O₄SiTi (space group F4̄3m, #216) / DFT-PBEsol / min. optical phonon freq. at Γ (imag. as negative) 18.79 cm-1 / average high-frequency dielectric constant 2.597 / polarization-averaged long-wavelength refractive index 1.612 / optical birefringence (extraordinary minus ordinary) 0.000
rock-salt CV (space group Fm3̄m, #225), -2% isotropic strain within the (001) plane / PET-OMat-S (machine-learned potential) / min. optical phonon freq. at Γ (imag. as negative) 565.5 cm-1